Computed values

With DFT (r2SCAN), we obtain for Cu2ZnSiSe2Te2 (Fmm2) a unit-cell edge length a of 8.094 Å, a cell length b of 8.215 Å, a unit-cell parameter c of 11.46 Å, a density of 5.526 g/cm³, a mean distance to the closest neighbouring atom of 2.431 Å and a smallest first-neighbour distance of copper of 2.414 Å.
With DFT (r2SCAN), we obtain for TaPd (P4/nmm) a unit-cell edge length a of 3.288 Å, a unit-cell parameter c of 6.065 Å, a density of 14.56 g/cm³, a mean distance to the closest neighbouring atom of 2.695 Å, a smallest first-neighbour distance of palladium of 2.695 Å and a maximum first-shell Pd–neighbour separation r_max of 3.288 Å.
Calculations on Sn2BiSbS5 (R3m) with rVV10 yield a unit-cell edge length a of 4.050 Å, a unit-cell parameter c of 50.59 Å, a density of 5.050 g/cm³ and a mean distance to the closest neighbouring atom of 2.756 Å.
Calculations on rhombohedral MoS2 (+2% [0001] uniaxial strain) with r2SCAN+D3(BJ) yield a unit-cell edge length a of 3.169 Å, a unit-cell parameter c of 18.77 Å, a density of 4.886 g/cm³, a mean distance to the closest neighbouring atom of 2.401 Å, a smallest first-neighbour distance of molybdenum of 2.401 Å and a maximum first-shell Mo–neighbour separation r_max of 2.402 Å. Measurements on unstrained MoS2 (3R, R3m) find a density of 5.0098 g/cm³ (single crystal). Measurements on unstrained MoS2 (rhombohedral, R3m) find a = 3.16, c = 18.45 Å.
With hybrid DFT (HSE06), we obtain for Li2BaCaAs2 (P-3m1) a unit-cell edge length a of 4.529 Å, a unit-cell parameter c of 7.961 Å, a density of 4.005 g/cm³, a mean distance to the closest neighbouring atom of 2.826 Å and an avg. distance from As to its 3 NNs of 2.632 Å.
With DFT (r2SCAN), we obtain for Zr3C2 (P-3m1) ((11-20)-plane biaxial strain: +0.75%) a unit-cell edge length a of 3.365 Å, a unit-cell parameter c of 8.161 Å, a density of 6.213 g/cm³, a mean distance to the closest neighbouring atom of 2.286 Å, a smallest first-neighbour distance of carbon of 2.259 Å and a maximum first-shell C–neighbour separation r_max of 2.407 Å.
With DFT (r2SCAN), we obtain for ZrTiSi2 (Pmn21) a unit-cell edge length a of 3.716 Å, a cell length b of 6.750 Å, a unit-cell parameter c of 5.172 Å, a density of 4.998 g/cm³ and a mean distance to the closest neighbouring atom of 2.534 Å.
With hybrid DFT (HSE06), we obtain for Pb4Se3Te (Cmmm) a unit-cell edge length a of 8.853 Å, a cell length b of 12.52 Å, a unit-cell parameter c of 4.427 Å, a density of 8.075 g/cm³, a mean distance to the closest neighbouring atom of 3.098 Å and an avg. distance from Se to its 6 NNs of 3.109 Å.